Calculations on ψ-In$_{2}$Au$_{3}$ (-1% uniaxial strain parallel to [11-20]) with DFT (PBE) yield a mean transverse strain of 0.539 %.
With LAK, we obtain for orthorhombic palladium monogermanide (remark: doubtful: it includes the strain energy of another functional's geometry) a formation energy of -0.3 eV/atom.
Calculations on rutile titanium dioxide (space group P4$_{2}$/mnm, #136) (sheared by +1.5% between the [100] and [001] axes) with mBJ (remark: doubtful) yield a mean electron effective mass of 0.85 m_e. As measured, unstrained TiO2 (anatase, I41/amd) has an electron mass of 1 m_e (single crystal).
With PBE+D3(BJ), we obtain for monoclinic SnNb$_{3}$S$_{6}$Se$_{2}$ (space group Pm, #6) a density of 5.060 g/cm³, a mean distance to the nearest neighbour of 2.485 Å, a lattice constant a of 5.977 Å, a lattice constant b of 3.418 Å, a lattice constant c of 12.05 Å and a β of the conventional cell of 94.61 °.